Calculated properties

[DFT (r2SCAN)] Au7AgGa2Sb2 (I4/mmm), neutral Au vacancy (6-fold site), 24-atom cell: density of states within about 0.4 eV of the Fermi level = 0.403 states/eV per atom
[HISS] VTi3C3N (#160), neutral C-on-N antisite defect, calculated in a cell of 32 atoms: density of states within about 0.4 eV of the Fermi level = 0.205 states/eV per atom